r2SCAN run on Au7Pd2 in P-31m finished: unit-cell parameter a = 5.007 Å, lattice parameter c = 7.005 Å
r2SCAN run on Ti2CrRh2CoAl2 in P-4m2, Ru substituting for Rh (site 1 of 2), 1 in 8 finished: unit-cell parameter a = 4.263 Å, lattice parameter c = 6.058 Å, mean distance between the dopant and its 8 nearest neighbours = 2.626 Å, volumetric strain based on volume per atom = 0.043 %
r2SCAN run on Ba3O9Sc4 in R-3m, point defect Rb_Ba (9-fold site), 16.7% Rb finished: unit-cell parameter a = 5.794 Å, lattice parameter c = 23.80 Å, mean distance between the dopant and its 9 nearest neighbours = 2.897 Å, volumetric strain based on volume per atom = 0.118 %
r2SCAN run on LaRh2Ti2 in I4/mmm finished: unit-cell parameter a = 4.302 Å, lattice parameter c = 10.77 Å
r2SCAN run on L12 TiCo3 in Pm-3m, Ge substituting for Ti, 1 in 8 (remark: doubtful) finished: unit-cell parameter a = 3.583 Å, mean distance between the dopant and its 12 nearest neighbours = 2.512 Å, volumetric strain based on volume per atom = -0.299 %
r2SCAN run on Al2AuZr in P4/mmm, point defect Hg_Al, 1 in 16 finished: unit-cell parameter a = 4.187 Å, lattice parameter c = 4.015 Å, mean distance between the dopant and its 12 nearest neighbours = 2.974 Å, volumetric strain based on volume per atom = 1.208 %
r2SCAN+rVV10 run on Se4TaW in P-6m2, point defect Sb_W, 1 in 4 finished: unit-cell parameter a = 3.474 Å, lattice parameter c = 12.90 Å, mean distance between the dopant and its 6 nearest neighbours = 2.702 Å, volumetric strain based on volume per atom = 4.268 %
r2SCAN run on C2SiTa in Cm, point defect Ge_Si (site 1 of 2), 1 in 12 finished: unit-cell parameter a = 11.06 Å, b = 3.258 Å, lattice parameter c = 6.156 Å, mean distance between the dopant and its 4 nearest neighbours = 1.988 Å, volumetric strain based on volume per atom = 0.602 %
HSE06 run on Sr2SnO4 in P42/ncm, Rh substituting for Sr, 1 in 8 finished: unit-cell parameter a = 5.775 Å, lattice parameter c = 12.44 Å, volumetric strain based on volume per atom = -0.111 %
r2SCAN run on Hg3MgSeTe3 in Cm finished: unit-cell parameter a = 7.875 Å, b = 4.557 Å, lattice parameter c = 15.06 Å, ρ_calc = 6.792 g/cm^3, average distance from each atom to its closest neighbor = 2.770 Å, mean nearest-neighbour (NN) distance of selenium for a coordination number of 4 = 2.695 Å
r2SCAN run on Ni12ZnSb3 in P4/mmm, Ag substituting for Ni (site 3 of 5), 8.33% Ag finished: unit-cell parameter a = 3.800 Å, lattice parameter c = 14.05 Å, mean distance between the dopant and its 12 nearest neighbours = 2.698 Å, volumetric strain based on volume per atom = 4.338 %
r2SCAN run on Al3As2Ga5N6 in P3m1, point defect Ge_As (next to 4 Ga), 1 in 6 finished: unit-cell parameter a = 3.319 Å, lattice parameter c = 22.48 Å, mean distance between the dopant and its 4 nearest neighbours = 2.319 Å, volumetric strain based on volume per atom = -0.445 %
r2SCAN run on kesterite Cu2GeS4Zn in I-4, point defect Ag_Zn, 1 in 4 finished: unit-cell parameter a = 5.304 Å, lattice parameter c = 10.66 Å, mean distance between the dopant and its 4 nearest neighbours = 2.466 Å, volumetric strain based on volume per atom = 1.119 %
r2SCAN run on Al2Ru in I4/mmm, point defect Mg_Ru, 1 in 9 finished: unit-cell parameter a = 3.141 Å, lattice parameter c = 8.505 Å, mean distance between the dopant and its 14 nearest neighbours = 2.829 Å, volumetric strain based on volume per atom = 1.953 %
PBEsol run on Cr2Fe5 in I4/mmm finished: unit-cell parameter a = 2.817 Å, lattice parameter c = 19.29 Å, ρ_calc = 8.316 g/cm^3, average distance from each atom to its closest neighbor = 2.419 Å, mean nearest-neighbour (NN) distance of chromium for a coordination number of 8 = 2.415 Å
PBEsol run on Ag2Ni3Rh in P1 (remark: doubtful: the cells may differ in a second way, such as a distortion that only some of them made, so their differences needn't come from the stated change) finished: unit-cell parameter a = 2.679 Å, b = 5.530 Å, lattice parameter c = 5.646 Å, average distance from each atom to its closest neighbor = 2.480 Å, mean nearest-neighbour (NN) distance of nickel for a coordination number of 12 = 2.621 Å